Calculated properties

## bare (111) face of copper, (1-ethyl-1,4-cyclohexadiene)(ethylbenzene)ruthenium adsorbed on a full inhibitor layer of acetylacetone (enol) (bound by Hacac → C5H7O2* + ½ H2; 2.7 per nm²), less one molecule per cell,, 1.48 nm² cell, gas at 10 Pa
transition-state theory on rev-vdW-DF2//r2SCAN+rVV10 results
remark: not checked against measurements; the inhibitors move aside, over an unknown barrier; with estimated vibrations
log10 of the equilibrium fractional coverage by the intact molecule, ignoring reactions (250 °C): -6.7

## amorphous HfO2 with 6.7 OH per nm², (cyclopentadienyl)trimethoxohafnium adsorbed on a full inhibitor layer of aniline (bound by aniline + OH* → C6H6N* + H2O; 4.2 per nm²), 1.19 nm² cell, gas at 10 Pa
transition-state theory on optB88-vdW//r2SCAN+rVV10 results
remark: not checked against measurements; one patch of a glass that a learned potential made; with estimated vibrations
log10 of the equilibrium fractional coverage by the intact molecule, ignoring reactions (250 °C): -7.2

## amorphous SiO2 with 4.1 OH per nm², (1,3-cyclohexadiene)(methylcyclopentadienyl)iridium adsorbed, 1.45 nm² cell, gas at 10 Pa
transition-state theory on r2SCAN+rVV10 results
remark: not checked against measurements; one patch of a glass that a learned potential made; the slab has a lower form
log10 of the equilibrium fractional coverage by the intact molecule, ignoring reactions (250 °C): -4.1

## bare (0001) face of ruthenium, dimethylbis(methylcyclopentadienyl)hafnium adsorbed on a full inhibitor layer of butanethiol (bound by BuSH → C4H9S* + ½ H2; 5.7 per nm²), 1.57 nm² cell, gas at 10 Pa
transition-state theory on rev-vdW-DF2//r2SCAN+rVV10 results
remark: not checked against measurements; with estimated vibrations
log10 of the equilibrium fractional coverage by the intact molecule, ignoring reactions (250 °C): -10.4

## clean TiN (100) facet, (1,3-cyclohexadiene)(p-cymene)ruthenium adsorbed on a full inhibitor layer of aniline (bound by aniline → C6H6N* + ½ H2; 4.5 per nm²), 1.78 nm² cell, gas at 10 Pa
transition-state theory on r2SCAN+rVV10 results
remark: not checked against measurements; with estimated vibrations
log10 of the equilibrium fractional coverage by the intact molecule, ignoring reactions (250 °C): -9.9

## wurtzite CoO(0001) with 5.7 bridging OH per nm² (a model of cobalt's native oxide), MoO2Cl2 adsorbed on a full inhibitor layer of acetylacetone (enol) (bound by Hacac + OH* → C5H7O2* + H2O; 2.8 per nm²), less one molecule per cell,, 1.40 nm² cell, gas at 10 Pa
transition-state theory on r2SCAN+rVV10 results
remark: not checked against measurements; with estimated vibrations
log10 of the equilibrium fractional coverage by the intact molecule, ignoring reactions (400 °C): 0.0

## bare (110) face of tungsten, MoF6 adsorbed on a full inhibitor layer of butanal (bound by butanal → C4H7O* + ½ H2; 4.0 per nm²), less one molecule per cell,, 1.48 nm² cell, gas at 10 Pa
transition-state theory on optB88-vdW//r2SCAN+rVV10 results
remark: not checked against measurements; with estimated vibrations
log10 of the equilibrium fractional coverage by the intact molecule, ignoring reactions (400 °C): 0.0

## Ru(0001) surface covered by disordered RuO2 with 3.8 OH/nm² (Ru native-oxide model), bis(ethylcyclopentadienyl)ruthenium adsorbed, 1.57 nm² cell, gas at 10 Pa
transition-state theory on optB88-vdW//r2SCAN+rVV10 results
remark: not checked against measurements; its electronic state is in doubt; one patch of a glass that a learned potential made
log10 of the equilibrium fractional coverage by the intact molecule, ignoring reactions (250 °C): -1.7